Relaxed structures from a DFT study of Ca on Ga's site next to Cl on O's site in Ga2O3 (C2/m)

They can include metastable forms and reference structures, such as a clean host or a free molecule. Learned potentials proposed many of the starting structures, and made any amorphous part.

A periodic cell (CaClGa67O101, charge +2, net moment 2 μB), relaxed in HSE06:
170
Lattice="-3.3664 -4.563 -11.2802 -1.3865 -12.168 5.6401 -10.8923 6.084 -5.6401" pbc="T T T"
Ga -13.558 1.518 -15.246
O -13.092 -4.573 -13.49
O -13.103 -1.513 -13.505
O -13.087 1.541 -13.477
Ga -10.187 -3.055 -12.988
Ga -10.192 -0.06 -12.949
O -9.223 -4.57 -12.642
O -9.197 -1.556 -12.643
Ga -13.447 -3.029 -12.365
Ga -13.454 -6.087 -12.344
Ga -13.414 0.011 -12.338
O -11.542 -3.013 -11.703
O -11.539 0.012 -11.655
O -11.549 -6.101 -11.616
O -5.435 -4.566 -11.598
O -13.599 -7.628 -10.92
O -7.49 -6.089 -10.89
O -13.597 -4.546 -10.933
O -7.471 -3.044 -10.913
O -13.597 -1.502 -10.941
Ga -11.668 -7.731 -10.374
Ga -11.696 -4.418 -10.376
Ga -11.727 -1.431 -10.254
Ga -11.704 -10.709 -10.241
Ga -5.589 -6.084 -10.217
Ga -5.583 -3.048 -10.212
Ga -11.702 1.572 -10.239
O -9.828 -4.567 -9.954
O -3.668 -6.077 -9.906
O -9.814 -1.483 -9.914
O -9.782 1.554 -9.935
O -9.828 -7.629 -9.809
Ga -8.871 -3.026 -9.717
Ga -8.793 -9.156 -9.628
Ga -8.835 -6.084 -9.614
Ga -8.801 0.028 -9.622
O -12.074 -12.195 -9.072
O -12.054 -9.17 -9.119
O -5.92 -7.603 -9.062
O -12.068 -2.962 -9.139
O -5.93 -1.53 -9.061
O -12.061 0.07 -9.084
O -12.004 3.09 -9.07
O -5.954 -4.565 -9.047
Cl -12.259 -6.077 -8.791
O -8.324 -12.192 -7.852
O -8.255 -9.19 -7.873
O -8.404 -3.013 -7.884
O -8.456 -6.109 -7.809
O -8.348 0.026 -7.847
Ga -11.634 -2.862 -7.368
Ga -5.452 -13.679 -7.287
Ga -5.461 -10.651 -7.306
Ga -11.705 -9.281 -7.348
Ga -5.381 -7.604 -7.315
Ga -5.392 -4.567 -7.311
Ga -5.451 -1.508 -7.289
Ga -11.611 0.108 -7.308
Ga -11.597 3.095 -7.282
O -10.251 -4.089 -7.246
O -4.461 -12.164 -7.009
O -10.598 -10.707 -7.037
O -4.452 -9.141 -7.02
O -10.458 -7.909 -6.99
O -4.424 -6.08 -7.013
O -4.477 -3.033 -6.995
O -10.609 -1.389 -7.025
O -10.592 1.591 -7.011
O -10.588 4.598 -7.016
Ga -8.67 -13.701 -6.692
Ga -8.677 -10.688 -6.69
Ga -8.489 -7.701 -6.715
Ga -2.58 -3.032 -6.655
Ga -8.681 1.562 -6.72
Ga -8.518 -4.552 -6.617
Ga -8.73 -1.436 -6.626
Ca -11.119 -5.898 -6.459
O -6.795 -13.701 -5.993
O -6.785 -10.656 -5.994
O -12.945 -9.117 -6.007
O -6.727 -7.579 -6.002
O -6.739 -4.577 -6.006
O -12.906 -3.056 -6.035
O -6.819 -1.524 -6.017
O -6.81 1.537 -6.016
O -13.13 -6.073 -5.826
O -8.844 -12.17 -5.278
O -8.802 -9.128 -5.29
O -8.877 -6.064 -5.299
O -2.703 -4.547 -5.273
O -8.803 -3.015 -5.261
O -8.855 0.02 -5.269
O -8.856 3.052 -5.294
O -2.778 -1.573 -5.238
Ga -6.953 -12.179 -4.588
Ga -6.931 -9.156 -4.561
Ga -6.897 -6.095 -4.578
Ga -6.954 -3.013 -4.558
Ga -6.973 0.009 -4.601
Ga -6.964 3.034 -4.605
Ga -13.202 -7.55 -4.548
O -11.12 -7.531 -4.469
O -11.135 -4.626 -4.399
O -5.054 -15.224 -4.269
O -5.036 -12.177 -4.275
O -5.031 -9.116 -4.278
O -5.014 -6.084 -4.259
O -11.169 -1.536 -4.293
O -5.077 0.002 -4.252
O -11.187 1.522 -4.269
O -5.071 -3.057 -4.235
Ga -4.067 -13.705 -3.969
Ga -4.06 -10.646 -3.983
Ga -10.187 -9.093 -4.022
Ga -4.023 -7.607 -3.98
Ga -4.034 -4.556 -3.974
Ga -10.199 -3.062 -4.001
Ga -4.104 -1.524 -3.951
Ga -10.207 -0.002 -3.978
Ga -10.201 3.045 -3.996
Ga -10.095 -6.083 -3.861
O -7.312 -4.58 -3.453
O -7.318 1.522 -3.456
O -7.287 -10.66 -3.425
O -7.311 -7.598 -3.45
O -7.302 -1.507 -3.42
O -3.659 -13.702 -2.184
O -3.667 -10.63 -2.193
O -9.75 -9.074 -2.244
O -3.568 -7.605 -2.205
O -3.593 -4.552 -2.198
O -9.756 -3.063 -2.218
O -3.621 -1.527 -2.183
O -3.6 1.507 -2.198
O -9.696 -6.083 -2.136
Ga -6.849 -7.599 -1.666
Ga -6.815 -4.577 -1.691
Ga -6.837 -1.524 -1.654
Ga -6.829 -10.638 -1.649
O -5.865 -9.106 -1.374
O -5.84 -6.092 -1.385
O -11.985 -4.551 -1.373
O -5.862 -12.162 -1.339
O -5.871 -3.049 -1.327
Ga -3.925 -6.085 -1.055
Ga -3.955 -12.16 -1.043
Ga -3.95 -9.118 -1.037
Ga -10.084 -7.613 -1.004
Ga -10.1 -4.557 -1.016
Ga -3.94 -3.045 -1.031
Ga -3.941 -0.006 -1.04
O -8.184 -7.607 -0.359
O -2.046 -6.059 -0.366
O -8.167 -4.59 -0.397
O -2.05 -3.022 -0.353
O -4.159 -10.568 0.394
O -4.079 -7.603 0.359
O -10.238 -6.086 0.374
O -4.099 -4.555 0.361
Ga -2.188 -7.607 1.03
Ga -2.321 -10.668 1.111
Ga -2.208 -4.563 1.052
O -6.456 -9.113 1.389
O -6.426 -6.1 1.367
Ga -5.489 -10.64 1.678
Ga -5.426 -7.618 1.653
O -2.5 -9.125 2.205
O -2.525 -6.095 2.195
O -2.579 -12.157 2.307
Ga -2.1 -12.148 4.059

A periodic cell (CaClGa67O101, charge +1, net moment 1 μB), relaxed in HSE06:
170
Lattice="-3.3664 -4.563 -11.2802 -1.3865 -12.168 5.6401 -10.8923 6.084 -5.6401" pbc="T T T"
Ga -13.553 1.521 -15.254
O -13.111 -4.562 -13.499
O -13.109 -1.523 -13.486
O -13.076 1.527 -13.488
Ga -10.209 -3.061 -12.929
Ga -10.206 -0.022 -12.943
O -9.212 -4.583 -12.636
O -9.223 -1.543 -12.631
Ga -13.453 -6.078 -12.349
Ga -13.458 -3.043 -12.341
Ga -13.427 0.002 -12.335
O -11.567 -6.083 -11.669
O -11.567 -3.045 -11.652
O -5.407 -4.577 -11.642
O -11.548 -0.011 -11.648
O -7.445 -6.103 -10.967
O -13.631 -7.622 -10.937
O -13.634 -4.553 -10.948
O -7.474 -3.078 -10.9
O -13.611 -1.52 -10.928
Ga -11.767 -10.691 -10.264
Ga -11.761 -4.533 -10.276
Ga -11.794 -7.594 -10.245
Ga -5.543 -6.088 -10.246
Ga -5.574 -3.057 -10.229
Ga -11.733 -1.519 -10.238
Ga -11.724 1.516 -10.238
Ga -8.986 -9.139 -10.09
O -9.866 -7.571 -9.94
O -3.643 -6.078 -9.92
O -9.844 -4.536 -9.935
O -9.825 -1.539 -9.894
O -9.819 1.49 -9.91
Ga -8.865 -6.051 -9.836
Ga -8.817 -3.041 -9.598
Ga -8.852 -0.028 -9.571
O -12.121 -9.17 -9.152
O -12.155 -6.036 -9.15
O -12.071 -12.188 -9.071
O -5.875 -7.582 -9.074
O -5.935 -4.587 -9.075
O -12.081 -3.037 -9.08
O -5.901 -1.545 -9.06
O -12.066 0 -9.082
O -11.998 3.059 -9.089
Cl -7.984 -9.234 -8.091
O -8.41 -5.86 -7.995
O -8.394 -12.211 -7.792
O -8.376 -2.99 -7.822
O -8.342 0.023 -7.824
Ga -11.716 -9.173 -7.371
Ga -11.747 -6.045 -7.373
Ga -5.47 -13.7 -7.297
Ga -5.449 -10.672 -7.294
Ga -5.422 -7.597 -7.272
Ga -5.431 -4.551 -7.311
Ga -11.596 -3.038 -7.313
Ga -5.451 -1.519 -7.288
Ga -11.596 0.002 -7.312
Ga -11.573 3.037 -7.308
O -10.868 -7.6 -7.231
O -10.607 -4.595 -7.059
O -4.466 -12.191 -7.015
O -10.615 -10.64 -7.038
O -4.473 -9.141 -7.017
O -4.441 -6.065 -7.02
O -4.451 -3.034 -7.016
O -10.61 -1.517 -7.018
O -10.597 1.514 -7.02
O -10.594 4.56 -7.032
Ga -8.696 -13.758 -6.663
Ga -2.551 -3.041 -6.681
Ga -8.698 -1.466 -6.667
Ga -8.69 1.532 -6.653
Ga -8.719 -4.402 -6.561
Ga -8.769 -10.838 -6.474
Ca -8.922 -7.542 -6.424
O -6.803 -13.718 -5.987
O -6.787 -10.719 -5.976
O -12.956 -9.15 -5.992
O -12.971 -6.051 -5.986
O -6.793 -4.537 -6.042
O -6.791 -1.506 -5.995
O -6.788 1.527 -5.984
O -6.695 -7.578 -5.92
O -2.707 -4.563 -5.295
O -8.855 -2.956 -5.251
O -2.696 -1.517 -5.283
O -8.849 0.018 -5.269
O -8.846 3.04 -5.268
O -8.87 -12.272 -5.202
O -8.838 -9.372 -5.162
O -8.84 -5.792 -5.146
Ga -6.921 -12.197 -4.553
Ga -6.931 -9.149 -4.563
Ga -13.062 -7.602 -4.618
Ga -6.925 -6.068 -4.592
Ga -6.925 -3.004 -4.601
Ga -6.953 0.013 -4.585
Ga -6.955 3.033 -4.584
O -11.078 -7.599 -4.383
O -5.05 -15.224 -4.258
O -5.02 -12.187 -4.254
O -5.029 -6.078 -4.251
O -11.217 -4.521 -4.273
O -5.024 -3.023 -4.286
O -11.185 -1.511 -4.288
O -5.042 0.008 -4.261
O -11.172 1.538 -4.29
O -5.031 -9.142 -4.245
Ga -4.054 -13.71 -3.967
Ga -4.042 -10.661 -3.968
Ga -4.056 -7.612 -3.993
Ga -4.051 -4.555 -4.018
Ga -10.212 -3.019 -3.966
Ga -4.039 -1.504 -4.005
Ga -10.209 0.009 -3.986
Ga -10.187 3.05 -3.977
Ga -10.218 -9.174 -3.929
Ga -10.225 -6.019 -3.93
O -7.232 -4.52 -3.463
O -7.243 -10.677 -3.404
O -7.327 -7.598 -3.431
O -7.287 -1.51 -3.437
O -7.294 1.517 -3.422
O -3.551 -4.561 -2.264
O -3.569 -13.692 -2.199
O -3.594 -10.652 -2.19
O -9.748 -9.128 -2.178
O -3.6 -7.614 -2.213
O -9.744 -6.075 -2.183
O -9.729 -3.046 -2.207
O -3.567 -1.518 -2.236
O -3.586 1.496 -2.204
Ga -6.842 -7.59 -1.657
Ga -6.853 -4.547 -1.702
Ga -6.847 -1.531 -1.67
Ga -6.824 -10.643 -1.631
O -5.852 -9.108 -1.356
O -5.848 -6.058 -1.366
O -11.998 -4.567 -1.376
O -5.847 -12.173 -1.348
O -5.836 -3.044 -1.347
Ga -3.903 -6.086 -1.108
Ga -3.883 -3.049 -1.132
Ga -3.922 -0.018 -1.067
Ga -3.951 -12.17 -1.032
Ga -3.942 -9.122 -1.04
Ga -10.082 -7.607 -1.038
Ga -10.089 -4.556 -1.043
O -2.047 -9.118 -0.371
O -8.196 -7.611 -0.37
O -2.045 -6.075 -0.382
O -8.171 -4.558 -0.383
O -2.028 -3.041 -0.376
O -4.077 -4.55 0.239
O -10.258 -6.098 0.345
O -4.112 -10.631 0.374
O -4.101 -7.583 0.378
Ga -2.204 -7.608 1.032
Ga -2.178 -4.559 1.037
Ga -2.232 -10.634 1.056
O -6.491 -6.135 1.327
O -6.432 -9.116 1.394
Ga -5.451 -10.637 1.665
Ga -5.427 -7.608 1.695
O -2.5 -12.183 2.198
O -2.572 -9.117 2.21
O -2.456 -6.095 2.182
Ga -2.083 -12.175 3.982

A periodic cell (CaClGa67O101), relaxed in HSE06:
170
Lattice="-3.3664 -4.563 -11.2802 -1.3865 -12.168 5.6401 -10.8923 6.084 -5.6401" pbc="T T T"
Ga -13.564 1.52 -15.258
O -13.111 -4.564 -13.5
O -13.115 -1.523 -13.487
O -13.086 1.525 -13.49
Ga -10.213 -3.06 -12.937
Ga -10.212 -0.022 -12.942
O -9.213 -4.576 -12.658
O -9.227 -1.541 -12.635
Ga -13.438 -6.086 -12.354
Ga -13.458 -3.046 -12.338
Ga -13.444 0.002 -12.336
O -11.564 -6.085 -11.672
O -11.568 -3.04 -11.658
O -11.557 -0.008 -11.651
O -5.407 -4.57 -11.648
O -13.613 -7.619 -10.94
O -7.456 -6.096 -10.932
O -13.619 -4.552 -10.946
O -7.469 -3.064 -10.906
O -13.618 -1.516 -10.928
Ga -11.769 -10.684 -10.259
Ga -11.733 -4.537 -10.27
Ga -11.766 -7.582 -10.238
Ga -5.562 -6.084 -10.234
Ga -5.556 -3.045 -10.235
Ga -11.738 -1.517 -10.241
Ga -11.73 1.519 -10.239
Ga -8.994 -9.116 -10.095
O -9.831 -4.54 -9.955
O -9.848 -7.546 -9.914
O -3.643 -6.082 -9.931
O -9.831 -1.53 -9.907
O -9.818 1.497 -9.913
Ga -8.798 -6.028 -9.63
Ga -8.828 -3.041 -9.618
Ga -8.854 -0.024 -9.57
O -12.071 -12.187 -9.071
O -12.116 -9.162 -9.144
O -5.843 -7.604 -9.082
O -12.152 -6.035 -9.139
O -5.87 -4.556 -9.094
O -12.086 -3.03 -9.084
O -5.884 -1.532 -9.065
O -12.069 0.004 -9.084
O -12.019 3.055 -9.086
Cl -7.958 -9.284 -8.11
O -8.263 -5.873 -7.925
O -8.36 -2.978 -7.852
O -8.402 -12.211 -7.788
O -8.347 0.016 -7.824
Ga -11.721 -9.168 -7.359
Ga -11.727 -6.033 -7.359
Ga -5.459 -13.703 -7.298
Ga -5.437 -10.676 -7.289
Ga -5.438 -7.598 -7.274
Ga -5.461 -4.558 -7.313
Ga -11.607 -3.029 -7.311
Ga -5.448 -1.52 -7.29
Ga -11.594 0.008 -7.315
Ga -11.579 3.04 -7.309
O -10.884 -7.603 -7.172
O -4.454 -12.196 -7.009
O -10.622 -10.64 -7.037
O -4.471 -9.141 -7.013
O -4.455 -6.067 -7.022
O -10.643 -4.566 -7.035
O -4.459 -3.039 -7.016
O -10.614 -1.511 -7.026
O -10.596 1.519 -7.026
O -10.595 4.56 -7.033
Ga -8.695 -13.758 -6.664
Ga -8.689 -4.496 -6.697
Ga -2.566 -3.045 -6.678
Ga -8.699 -1.495 -6.67
Ga -8.688 1.527 -6.66
Ga -8.775 -10.829 -6.468
Ca -8.859 -7.495 -6.543
O -6.795 -13.711 -5.991
O -6.78 -10.727 -5.975
O -12.972 -9.158 -5.987
O -12.977 -6.051 -5.979
O -6.771 -4.515 -6.005
O -6.787 -1.499 -5.999
O -6.788 1.528 -5.99
O -6.667 -7.61 -5.889
O -2.72 -4.568 -5.292
O -8.849 -2.989 -5.293
O -2.706 -1.518 -5.277
O -8.846 0.01 -5.272
O -8.846 3.039 -5.273
O -8.87 -12.265 -5.201
O -8.837 -9.344 -5.188
O -8.832 -5.825 -5.142
Ga -6.91 -12.187 -4.557
Ga -6.93 -9.136 -4.57
Ga -13.072 -7.601 -4.612
Ga -6.942 -6.069 -4.588
Ga -6.942 -3.024 -4.62
Ga -6.954 0 -4.586
Ga -6.956 3.032 -4.589
O -5.028 -15.208 -4.273
O -5.005 -12.181 -4.25
O -11.112 -7.601 -4.342
O -11.22 -4.537 -4.255
O -5.031 -3.019 -4.273
O -11.171 -1.532 -4.293
O -5.043 0.01 -4.265
O -11.156 1.525 -4.301
O -5.025 -9.148 -4.231
O -5.038 -6.076 -4.237
Ga -4.032 -13.702 -3.967
Ga -4.022 -10.657 -3.964
Ga -4.064 -7.608 -3.99
Ga -4.061 -4.551 -4.009
Ga -10.185 -3.044 -3.997
Ga -4.046 -1.504 -3.99
Ga -10.203 -0.007 -3.989
Ga -10.19 3.047 -3.981
Ga -10.209 -9.164 -3.948
Ga -10.213 -6.035 -3.942
O -7.246 -10.669 -3.409
O -7.324 -7.602 -3.416
O -7.247 -4.524 -3.45
O -7.285 -1.523 -3.435
O -7.297 1.516 -3.431
O -3.557 -4.554 -2.255
O -3.572 -13.693 -2.193
O -3.589 -10.648 -2.182
O -9.747 -9.132 -2.188
O -3.601 -7.611 -2.209
O -9.741 -6.08 -2.183
O -9.728 -3.053 -2.221
O -3.579 -1.515 -2.22
O -3.592 1.493 -2.198
Ga -6.839 -7.591 -1.65
Ga -6.852 -4.551 -1.699
Ga -6.833 -1.535 -1.661
Ga -6.824 -10.642 -1.636
O -5.844 -12.17 -1.352
O -5.846 -6.061 -1.357
O -11.993 -4.571 -1.375
O -5.851 -9.11 -1.347
O -5.836 -3.053 -1.338
Ga -3.902 -6.08 -1.103
Ga -3.891 -3.039 -1.103
Ga -3.949 -12.169 -1.027
Ga -3.944 -9.119 -1.032
Ga -10.082 -7.61 -1.045
Ga -10.081 -4.557 -1.048
Ga -3.934 -0.022 -1.037
O -2.057 -9.107 -0.363
O -8.195 -7.613 -0.366
O -2.041 -6.074 -0.383
O -8.165 -4.559 -0.375
O -2.028 -3.043 -0.376
O -4.074 -4.555 0.245
O -10.256 -6.098 0.347
O -4.114 -10.627 0.379
O -4.102 -7.576 0.386
Ga -2.194 -7.617 1.033
Ga -2.164 -4.565 1.035
Ga -2.229 -10.64 1.059
O -6.492 -6.123 1.327
O -6.433 -9.112 1.396
Ga -5.452 -10.636 1.673
Ga -5.433 -7.598 1.697
O -2.524 -12.182 2.203
O -2.572 -9.12 2.214
O -2.423 -6.106 2.182
Ga -2.087 -12.176 3.98

A periodic cell (CaClGa67O101, charge +2, net moment 2 μB), relaxed in DD-r2SCAN (26.5% exact exchange):
170
Lattice="-3.3153 -4.5262 -11.2031 -1.3831 -12.0698 5.6015 -10.7797 6.0349 -5.6015" pbc="T T T"
Ga -13.397 1.502 -15.141
O -12.935 -4.54 -13.396
O -12.948 -1.504 -13.413
O -12.927 1.529 -13.385
Ga -10.074 -3.035 -12.901
Ga -10.077 -0.065 -12.863
O -9.111 -4.538 -12.562
O -9.086 -1.549 -12.56
Ga -13.305 -6.042 -12.258
Ga -13.295 -3.008 -12.279
Ga -13.262 0.009 -12.254
O -11.409 -2.991 -11.619
O -11.406 0.009 -11.572
O -11.417 -6.057 -11.533
O -5.361 -4.534 -11.517
O -13.452 -4.515 -10.86
O -13.453 -1.495 -10.871
O -13.455 -7.568 -10.85
O -7.402 -6.046 -10.823
O -7.384 -3.024 -10.845
Ga -11.54 -7.671 -10.305
Ga -11.569 -4.39 -10.303
Ga -11.577 -10.628 -10.179
Ga -11.601 -1.427 -10.186
Ga -11.576 1.553 -10.168
Ga -5.52 -6.039 -10.149
Ga -5.516 -3.028 -10.145
O -9.716 -4.537 -9.891
O -9.675 1.536 -9.865
O -3.618 -6.031 -9.833
O -9.707 -1.476 -9.844
O -9.718 -7.575 -9.739
Ga -8.769 -3.007 -9.656
Ga -8.686 -9.09 -9.563
Ga -8.73 -6.041 -9.552
Ga -8.697 0.023 -9.555
O -11.939 -9.101 -9.066
O -11.946 -2.946 -9.077
O -11.952 -12.1 -9.011
O -5.856 -7.545 -8.999
O -5.893 -4.533 -8.986
O -5.87 -1.523 -8.999
O -11.94 0.062 -9.022
O -11.885 3.057 -9.008
Cl -12.126 -6.034 -8.724
O -8.226 -12.098 -7.8
O -8.144 -9.126 -7.824
O -8.348 -6.067 -7.762
O -8.293 -2.99 -7.837
O -8.249 0.019 -7.793
Ga -5.405 -10.569 -7.258
Ga -11.606 -9.22 -7.31
Ga -5.317 -7.548 -7.266
Ga -5.333 -4.535 -7.262
Ga -11.512 -2.854 -7.32
Ga -11.494 0.099 -7.259
Ga -5.394 -13.572 -7.239
O -10.132 -4.062 -7.213
Ga -5.392 -1.499 -7.241
Ga -11.48 3.063 -7.234
O -4.407 -12.069 -6.964
O -10.487 -10.622 -6.995
O -4.395 -9.074 -6.975
O -10.343 -7.859 -6.988
O -4.365 -6.034 -6.969
O -4.422 -3.013 -6.951
O -10.496 -1.387 -6.98
O -10.479 1.57 -6.967
O -10.476 4.555 -6.97
Ga -8.386 -7.646 -6.681
Ga -8.587 1.544 -6.673
Ga -8.575 -13.595 -6.647
Ga -8.585 -10.605 -6.647
Ga -8.427 -4.523 -6.576
Ga -2.545 -3.008 -6.607
Ga -8.638 -1.428 -6.577
Ca -10.993 -5.857 -6.403
O -12.808 -9.043 -5.961
O -6.647 -7.522 -5.959
O -6.663 -4.545 -5.963
O -12.769 -3.043 -5.99
O -6.743 -1.517 -5.973
O -6.733 1.52 -5.972
O -6.719 -13.594 -5.949
O -6.711 -10.573 -5.949
O -12.996 -6.028 -5.788
O -8.722 -9.05 -5.267
O -8.789 -6.023 -5.27
O -8.766 3.023 -5.262
O -8.757 -12.075 -5.248
O -2.67 -4.515 -5.242
O -8.716 -2.996 -5.232
O -2.743 -1.565 -5.206
O -8.766 0.017 -5.236
Ga -6.885 -12.085 -4.558
Ga -6.827 -6.05 -4.551
Ga -6.901 0.005 -4.571
Ga -6.893 3.004 -4.575
Ga -6.864 -9.086 -4.534
Ga -13.061 -7.493 -4.517
Ga -6.882 -2.994 -4.531
O -11.015 -7.47 -4.424
O -11.024 -4.592 -4.36
O -11.056 -1.527 -4.261
O -5.003 -15.107 -4.238
O -4.987 -12.083 -4.245
O -4.982 -9.045 -4.248
O -4.962 -6.039 -4.228
O -5.017 -3.038 -4.205
O -5.024 -0.004 -4.222
O -11.076 1.507 -4.236
Ga -4.014 -10.563 -3.959
Ga -10.086 -9.02 -3.995
Ga -3.974 -7.551 -3.952
Ga -10.09 -3.04 -3.972
Ga -10.093 3.018 -3.969
Ga -4.02 -13.599 -3.944
Ga -3.984 -4.525 -3.948
Ga -4.053 -1.516 -3.925
Ga -10.099 -0.004 -3.949
Ga -9.987 -6.041 -3.831
O -7.226 -10.576 -3.403
O -7.248 -7.541 -3.429
O -7.249 -4.548 -3.433
O -7.236 -1.5 -3.398
O -7.252 1.506 -3.432
O -3.619 -13.597 -2.172
O -3.627 -10.547 -2.182
O -9.647 -9.007 -2.23
O -3.522 -7.549 -2.191
O -3.546 -4.521 -2.184
O -9.651 -3.041 -2.203
O -3.574 -1.521 -2.17
O -3.554 1.49 -2.185
O -9.589 -6.038 -2.119
Ga -6.789 -7.542 -1.659
Ga -6.754 -4.545 -1.683
Ga -6.768 -10.555 -1.64
Ga -6.776 -1.517 -1.645
O -5.807 -9.035 -1.37
O -5.781 -6.048 -1.381
O -11.868 -4.519 -1.367
O -5.805 -12.067 -1.333
O -5.812 -3.03 -1.324
Ga -3.915 -12.066 -1.038
Ga -3.91 -9.05 -1.031
Ga -9.987 -7.556 -0.999
Ga -3.885 -6.042 -1.048
Ga -10.001 -4.525 -1.01
Ga -3.9 -3.026 -1.025
Ga -3.9 -0.012 -1.036
O -8.104 -7.552 -0.355
O -2.023 -6.018 -0.36
O -8.086 -4.558 -0.393
O -2.027 -3.004 -0.346
O -4.124 -10.487 0.386
O -4.043 -7.547 0.352
O -10.146 -6.042 0.366
O -4.062 -4.525 0.353
Ga -2.17 -7.549 1.021
Ga -2.19 -4.531 1.043
Ga -2.297 -10.583 1.098
O -6.401 -9.045 1.382
O -6.37 -6.057 1.358
Ga -5.373 -7.563 1.64
Ga -5.434 -10.56 1.666
O -2.488 -9.054 2.189
O -2.512 -6.05 2.179
O -2.568 -12.061 2.289
Ga -2.092 -12.054 4.027

A periodic cell (CaClGa67O101, charge +1, net moment 1 μB), relaxed in DD-r2SCAN (26.5% exact exchange):
170
Lattice="-3.3153 -4.5262 -11.2031 -1.3831 -12.0698 5.6015 -10.7797 6.0349 -5.6015" pbc="T T T"
Ga -13.395 -1.501 -15.151
Ga -13.392 1.509 -15.146
O -12.957 -4.524 -13.406
O -12.954 -1.51 -13.392
O -12.921 1.515 -13.392
Ga -10.092 -0.024 -12.853
Ga -10.095 -3.037 -12.839
O -9.101 -4.547 -12.55
O -9.111 -1.531 -12.546
Ga -13.302 -6.029 -12.262
Ga -13.309 -3.017 -12.255
Ga -13.278 0.002 -12.247
O -11.435 -6.032 -11.584
O -5.333 -4.54 -11.557
O -11.436 -3.019 -11.568
O -11.417 -0.011 -11.562
O -13.486 -7.56 -10.865
O -7.357 -6.055 -10.892
O -13.49 -4.514 -10.878
O -13.467 -1.508 -10.856
O -7.387 -3.056 -10.828
Ga -11.64 -10.607 -10.194
Ga -11.669 -7.532 -10.17
Ga -5.474 -6.039 -10.174
Ga -11.633 -4.494 -10.206
Ga -5.505 -3.034 -10.156
Ga -11.606 -1.507 -10.166
Ga -11.598 1.503 -10.165
Ga -8.889 -9.067 -10.022
O -9.762 -7.509 -9.874
O -9.737 -4.5 -9.86
Ga -8.765 -6.004 -9.77
O -3.592 -6.028 -9.848
O -9.717 -1.528 -9.822
O -9.712 1.475 -9.836
Ga -8.712 -3.017 -9.531
Ga -8.745 -0.029 -9.505
O -12.004 -9.099 -9.09
O -12.04 -5.983 -9.09
O -11.951 -12.09 -9.006
O -5.808 -7.518 -9.009
O -5.873 -4.55 -9.009
O -11.96 -3.012 -9.015
O -5.837 -1.535 -8.995
O -11.945 -0.001 -9.017
O -11.873 3.035 -9.025
Cl -7.902 -9.149 -8.03
O -8.307 -5.825 -7.936
O -8.275 -2.968 -7.768
O -8.24 0.023 -7.77
O -8.292 -12.114 -7.738
Ga -11.602 -9.103 -7.323
Ga -11.634 -5.989 -7.325
Ga -5.369 -4.513 -7.259
Ga -11.479 -3.013 -7.261
Ga -11.478 0.002 -7.26
Ga -11.456 3.011 -7.255
Ga -5.411 -13.591 -7.246
Ga -5.388 -10.587 -7.242
O -10.764 -7.537 -7.202
Ga -5.365 -7.534 -7.22
Ga -5.392 -1.506 -7.237
O -4.408 -12.095 -6.968
O -10.502 -10.555 -6.989
O -4.418 -9.066 -6.969
O -4.386 -6.016 -6.97
O -10.493 -4.558 -7.013
O -4.393 -3.008 -6.969
O -10.495 -1.505 -6.971
O -10.482 1.501 -6.973
O -10.478 4.523 -6.987
Ga -8.599 -13.647 -6.615
Ga -2.513 -3.016 -6.63
Ga -8.601 -1.454 -6.62
Ga -8.594 1.519 -6.605
Ga -8.627 -4.365 -6.514
Ga -8.672 -10.752 -6.432
Ca -8.847 -7.484 -6.357
O -6.716 -4.498 -5.997
O -6.725 -13.609 -5.94
O -6.709 -10.636 -5.931
O -12.819 -9.076 -5.944
O -6.623 -7.516 -5.875
O -12.834 -6.001 -5.938
O -6.713 -1.493 -5.949
O -6.711 1.514 -5.937
O -2.675 -4.526 -5.258
O -8.778 -12.177 -5.17
O -8.764 -2.928 -5.217
O -2.662 -1.505 -5.248
O -8.758 0.019 -5.234
O -8.756 3.016 -5.234
O -8.746 -9.309 -5.121
O -8.75 -5.733 -5.107
Ga -12.929 -7.541 -4.588
Ga -6.854 -6.017 -4.56
Ga -6.853 -2.979 -4.57
Ga -6.881 0.013 -4.552
Ga -6.883 3.008 -4.551
Ga -6.85 -12.1 -4.521
Ga -6.859 -9.077 -4.53
O -10.96 -7.538 -4.359
O -4.97 -2.998 -4.252
O -11.073 -1.499 -4.255
O -11.061 1.526 -4.257
O -4.996 -15.102 -4.223
O -4.967 -12.09 -4.22
O -4.979 -9.069 -4.211
O -4.977 -6.029 -4.216
O -11.106 -4.482 -4.237
O -4.989 0.007 -4.226
Ga -4.007 -7.551 -3.963
Ga -4.002 -4.518 -3.986
Ga -3.988 -1.491 -3.974
Ga -10.101 0.01 -3.958
Ga -4.003 -13.599 -3.937
Ga -3.991 -10.576 -3.939
Ga -10.112 -9.104 -3.897
Ga -10.119 -5.967 -3.898
Ga -10.102 -2.993 -3.935
O -7.173 -10.594 -3.377
O -7.261 -7.537 -3.407
O -7.162 -4.481 -3.437
O -7.219 -1.498 -3.412
O -7.226 1.505 -3.396
O -3.521 -13.581 -2.182
O -3.548 -10.566 -2.173
O -9.643 -9.055 -2.161
O -3.554 -7.553 -2.197
O -9.638 -6.027 -2.166
O -3.507 -4.524 -2.244
O -9.622 -3.022 -2.19
O -3.521 -1.505 -2.218
O -3.539 1.483 -2.187
Ga -6.791 -4.51 -1.689
Ga -6.784 -1.519 -1.658
Ga -6.76 -10.557 -1.617
Ga -6.779 -7.528 -1.646
O -5.788 -6.009 -1.355
O -11.879 -4.531 -1.368
O -5.786 -12.075 -1.338
O -5.792 -9.034 -1.348
O -5.776 -3.02 -1.338
Ga -3.862 -6.038 -1.097
Ga -3.842 -3.023 -1.12
Ga -3.881 -0.017 -1.057
Ga -3.91 -12.071 -1.022
Ga -3.901 -9.048 -1.031
Ga -9.983 -7.547 -1.028
Ga -9.99 -4.52 -1.032
O -2.025 -9.044 -0.363
O -8.115 -7.552 -0.363
O -2.022 -6.026 -0.374
O -8.089 -4.522 -0.373
O -2.005 -3.016 -0.368
O -4.04 -4.513 0.242
O -10.165 -6.049 0.34
O -4.076 -10.546 0.37
O -4.065 -7.52 0.372
Ga -2.185 -7.547 1.026
Ga -2.164 -4.522 1.033
Ga -2.214 -10.547 1.05
O -6.435 -6.09 1.323
O -6.376 -9.043 1.388
Ga -5.398 -10.551 1.657
Ga -5.373 -7.548 1.685
O -2.484 -12.086 2.185
O -2.561 -9.042 2.197
O -2.443 -6.047 2.171
Ga -2.075 -12.078 3.956
